First-principles data

In experiments on Al (Fm-3m) at ambient pressure, a = 4.04 Å. According to RPBE, cubic Al [Fm-3m] (held under 4 GPa hydrostatic compression) has a lattice constant a of 3.999 Å.

At the r2SCAN+rVV10 level, a 3-layer stack of BN in Ab Ca Ac stacking (stacking order: bottom → top, anions: uppercase) (remark: not checked against measurements) shows a valence band maximum relative to the vacuum above (at 0.95 of the way from Γ to K) of -6.092 eV, a share of the valence band maximum on layer 1 from the bottom of 1 %, a share of the valence band maximum on layer 2 from the bottom of 39 %, a share of the valence band maximum on layer 3 from the bottom of 59 %, a conduction band minimum relative to the vacuum above (at M) of -1.116 eV and a share of the conduction band minimum on layer 1 from the bottom of 30 %.

At the r2SCAN level, decohesion between adjacent (110) planes in cubic GaSb [F-43m] (both surfaces Ga–Sb terminated, initial interplanar distance 2.17 Å at the cleavage plane) (remark: on a k-mesh that may miss the band edges) shows a calculated band gap (at a rigid opening of 0.15 Å) of 0.31 eV, a calculated band gap (at a rigid opening of 0.3 Å) of 0.26 eV, a calculated band gap (at a rigid opening of 0.45 Å) of 0.23 eV, a calculated band gap (at a rigid opening of 0.6 Å) of 0.20 eV, a calculated band gap (at a rigid opening of 0.68 Å) of 0.18 eV and a calculated band gap (at a rigid opening of 0.8 Å) of 0.16 eV.

At the detailed balance with unit sticking on optB88-vdW//rev-vdW-DF2 level, adsorbed Al(C2H5)Br2 on Al-terminated Al3Ti(110) (remark: the same calculation in rev-vdW-DF2 missed its lab check on binding energies; some starts fell apart, so it may be short-lived) shows a log10 of the desorption rate constant in s⁻¹ (200 °C) of -2.1, a log10 of the desorption rate constant in s⁻¹ (300 °C) of 1.4 and a log10 of the desorption rate constant in s⁻¹ (400 °C) of 3.7.

At the ωB97M-V//ωB97X-D3(BJ) level, the gas-phase dissociation HiPr-amd⁺ → iPr-amd + H⁺ (parent molecule: N,N'-diisopropylacetamidine) (remark: not checked against measurements) shows a dissociation energy at 0 K of 9.91 eV.

According to rev-vdW-DF2//r2SCAN+rVV10, the reaction NH3(g) → NH2* + H* (dissociative adsorption; NH2 goes to the Si atom and H to the C atom) at an atom of a step's edge and a top atom bonded to it (bare Si and bare C) on otherwise H-covered 4H-SiC(000-1) with bilayer steps (2.62 nm² cell) (remark: not checked against measurements) has an adsorption energy before reaction (negative if bound) of -1.29 eV and a reaction energy (from the separated reactants to the product) of -3.10 eV.

At the rev-vdW-DF2 level, Ga in place of one Mo atom 5.2 Å below the Mo(111) surface shows a height of Ga above the clean surface's top atoms of -5.14 Å, a displacement of Ga from the lattice site of 0.06 Å, a distance from Ga to the nearest Mo of 2.70 Å, a Bader charge of Ga of -0.20 e and a largest displacement of a host atom of 0.04 Å.

At the PBEsol on HSE06 geometries level, interstitial Cu in alpha-quartz SiO2 [P3221] (charge 0, spin 1/2, about C2 symmetry, nucleus: Cu with 2 O at 2.15 to 2.16 Å and 1 Si at 2.33 Å, part of the defect and with the most spin) (remark: not checked against measurements; this charge is never the stable one; the sign means little, as η is near 1) shows a quadrupole coupling eQVzz/h of ⁶³Cu of 12.0 MHz.

According to ωB97M-V/C-PCM//B3LYP-D4, Si-O bond breaking by acid hydrolysis (H3O⁺, aqueous) in the Si(OH)2F-OSiH3 cluster model of SiO2 (explicit solvation by 2 further H2O, 1 mol dm⁻³ etchant, by an associative mechanism) (remark: this method missed its lab check; probably too high, as the hydronium must stay beside the bond) has a Gibbs energy barrier at 25 °C (largest rise from the reactants or any minimum reached first) of 83.5 kJ/mol and a log10 of the Eyring rate per bond in s⁻¹ (25 °C, 1 mol/L of etchant) of -1.8.

At the LDA level, polar orthorhombic (Pca21) ZrO2 with Ba on 3.12% of the cation sites and compensating vacancies on 1.56% of the O sites (stress-free, one quasi-random Zr31BaO63 cell) (remark: not checked against measurements) shows a mean optical permittivity of 5.47.

According to r2SCAN-D4//ωB97X-D3(BJ), the gas-phase dissociation SiPh(OMe) → Si(OMe) + Ph (remark: not checked against measurements) has a bond dissociation energy at 0 K of 3.43 eV.

At the r2SCAN level, an O atom (bonded to 3 In and 1 Ga; 3.36 Å from the defect) at interstitial H (charge +1; as a hydroxyl; nearest metals Zn at 2.4 Å, Zn at 2.4 Å, In at 2.5 Å, Zn at 2.8 Å and In at 2.9 Å) in amorphous In-Ga-Zn-O (In:Ga:Zn = 5:1:6) (remark: such values missed their lab check; a learned potential made the glass) shows a quadrupole coupling C_Q of ¹⁷O of 2.20 MHz and a field-gradient asymmetry η of 0.81.

At the HSE06 on r2SCAN+rVV10 geometries level, antipolar orthorhombic Pbca ZrO2 with cation fractions of 6.25% yttrium and 6.25% niobium (polar-phase (001) in-plane lattice, ε_∥ = 0%, this phase in its lowest-energy epitaxial orientation, single quasirandom Zr28Y2Nb2O64 supercell) (remark: not checked against measurements) shows an energy relative to the polar Pca21 film of -4.4 meV per formula unit.

According to BEEF-vdW on rescaled rev-vdW-DF2 geometries, the Cu(111) slab with a single Mo-for-Cu substitution at 2.1 Å depth (remark: the same calculation in rev-vdW-DF2 missed its lab check on pure metals) has a substitution energy (Mo taken from solid Mo, Cu returned to solid Cu) of 1.96 eV and a segregation energy (from the like site 4.1 Å deep, negative if this site is favored) of 0.10 eV.

According to rev-vdW-DF2, the dissociation of Ru(acac)(CO)* into Ru(CO)* and acac* on the Ru(10-15) surface (acac: acetylacetonate) (remark: the barrier may be too low, as DFT didn't follow the whole path) has a Ru-O distance in the transition state (breaking bond) of 2.80 Å, a magnitude of the transition state's imaginary frequency (rigid slab) of 60 cm-1, a net Bader charge on the adsorbate in the transition state of -1.08 e and a zero-point correction to the forward barrier of -0.01 eV.

At the HSE06 level, Au on Pt's site beside a vacancy of Se in free-standing monolayer 1T-PtSe2 (remark: an unsure charge correction; such values missed their lab check) shows a transition level above valence band (+2/+1) of -0.50 eV, a transition level below conduction band (+2/+1) of 2.48 eV and a transition level relative to the vacuum level (+2/+1) of -6.63 eV.